DFT results

r²SCAN ΔSCF on r²SCAN+rVV10 geometries predicts that a Si atom (bonded to 3 C and Cl) of intact adsorbed SiMe3Cl on bare (10-10)-oriented β-Si3N4 surface (areal coverage of 0.76 per square nanometer) (remark: not checked against measurements; at best metastable, as a reacted form is lower) has a ΔBE(Si 2p3/2) vs. Si bonded to 3 C and 1 Cl in Me3SiCl(g) of 0.84 eV, an initial-state contribution to the Si 2p3/2 core-level binding-energy shift relative to Si bonded to 3 C and Cl in gaseous SiMe3Cl of 1.84 eV and a core-hole screening contribution to the silicon 2p3/2 shift relative to Si bonded to 3 C and Cl in gaseous Me3SiCl of -1.00 eV.
HSE06 ΔSCF on r²SCAN+rVV10 geometries predicts that a Si atom (bonded to 3 C and Cl) of intact adsorbed SiMe3Cl on HfO2 (amorphous, 6.7 surface F per nm²) (areal coverage of 0.84 per square nanometer) (remark: not checked against measurements; one small patch, and a learned potential made the glass; the surface is metastable, as it has a lower form) has a ΔBE(Si 2p3/2) vs. Si bonded to 3 C and 1 Cl in Me3SiCl(g) of 0.34 eV.
HSE06 ΔSCF on r²SCAN+rVV10 geometries gives a Si atom (bonded to 3 H and Si) of intact adsorbed Si2H6 on clean (-111) face of ZrO2 in the monoclinic phase (areal coverage of 0.75 per square nanometer) (remark: not checked against measurements; at best metastable, as a reacted form is lower) a chemical shift ΔE_b of the silicon 2p3/2 binding energy relative to silicon bonded to 3 hydrogen atoms and to silicon in Si2H6 vapour of -1.85 eV.